crystal  theory  remark  result
AlAs0.8125Sb0.1875/InAs on InP(110)  HSE06 + SOC  -  electron barrier from the first layer into the second -0.859 eV; hole barrier from the first layer into the second -0.369 eV; calculated first layer's gap 1.603 eV; calculated second layer's gap 0.375 eV
MoSeTe/In2Se3-oct bilayer  r2SCAN+rVV10  unreliable, as it has next to no gap  binding energy 15.63 meV/Å²; spacing 3.668 Å; interface dipole -0.562 eV